Meep, on r2SCAN run on tetragonal HgAl2SiSb4 in I-42m, no. 121, gap: own, wavelength: 365, period: 100, width: 30, height: 150 finished: wire-grid extinction ratio at 365 nm = 45.7 dB, wire-grid transmittance at 365 nm = 61 %
r2SCAN run on orthorhombic TiGe7O16 in Fmmm, no. 69 finished: density = 5.95 g/cm³, energy above competing phases = 15 meV/atom, cohesive energy = 5.21 eV/atom
r2SCAN run on monoclinic ZnGaAlGeN4(210) surface in Pc, no. 7 finished: surface energy = 2.03 J/m²
r2SCAN run on SrSbO3 in P21/c finished: formation energy = -2.20 eV per atom
HSE06 run on delafossite LaCuO2 in R-3m, temperature: 300 finished: lattice thermal conductivity in its best direction at 300 K by the Boltzmann equation in HSE06 = 25.02 W/(m K), mean lattice thermal conductivity with one isotope of each element at 300 K by the Boltzmann equation in HSE06 = 18.05 W/(m K), share of the heat-carrying phonons' scattering that is by four-phonon collisions at 300 K by the Boltzmann equation in HSE06 = 12.1 %, free path beyond which half of the heat is carried at 300 K by the Boltzmann equation in HSE06 = 183.4 nm, lattice thermal conductivity along a at 300 K by the Boltzmann equation in HSE06 = 14.45 W/(m K), lattice thermal conductivity along b at 300 K by the Boltzmann equation in HSE06 = 14.45 W/(m K)
r2SCAN+rVV10 run on monoclinic Pd2P3S(100) surface in C2/c, no. 15 finished: surface energy = 0.25 J/m²
r2SCAN+rVV10 run on orthorhombic KAgSe(100) surface in Cmcm, no. 63 finished: ionization potential = 4.82 eV
r2SCAN run on Sc3Hf2TaB12 in P6/mmm finished: density = 7.58 g/cm³, energy above competing phases = 8 meV/atom, cohesive energy = 6.94 eV/atom, states at Fermi level = 0.17 per eV per atom
r2SCAN run on orthorhombic Ba2Mn3GaAs4 in C222, no. 21 finished: formation energy = -0.86 eV per atom
r2SCAN run on orthorhombic Au2Be(012) surface in Pnnm, no. 58 finished: surface energy = 0.76 J/m²
AMSET without the carriers' screening of phonons (r2SCAN's bands fitted to HSE06's, with spin-orbit coupling) run on CdZn2O3 in Cc finished: share of polar phonons in the pure crystal's scattering of holes at 600 K = 83 %, ratio of the best axis's peak power factor with holes at 600 K by AMSET to the worst axis's at that doping = 1.1, peak power factor with holes at 600 K by AMSET along the best axis = 12.9 μW/(cm K²), conductivity with 10¹⁹ holes per cm³ at 600 K by AMSET = 5 S/cm, mobility with 10¹⁹ holes per cm³ at 600 K by AMSET = 3 cm²/(V s)
r2SCAN+U run on cubic LiAlCr4O8 in F-43m, no. 216, temperature: 300 finished: share of the heat-carrying phonons' scattering that is by four-phonon collisions at 300 K by the Boltzmann equation in r2SCAN+U = 2.7 %, free path beyond which half of the heat is carried at 300 K by the Boltzmann equation in r2SCAN+U = 277.2 nm
r2SCAN run on rhombohedral LiLuTi2O6 in R3, no. 146 finished: density = 5.59 g/cm³, energy above competing phases = 27 meV/atom, cohesive energy = 6.57 eV/atom
r2SCAN+rVV10 run on Cd2GaAsS2 in Cmc21, (150) surface finished: surface energy = 0.61 J/m²
r2SCAN+rVV10 run on rhombohedral Bi17Te2 in R-3m, no. 166 finished: volume = 35.2 Å³ per atom
LDA run on monoclinic Mo4C3(101) surface in C2/m, no. 12 finished: work function = 4.70 eV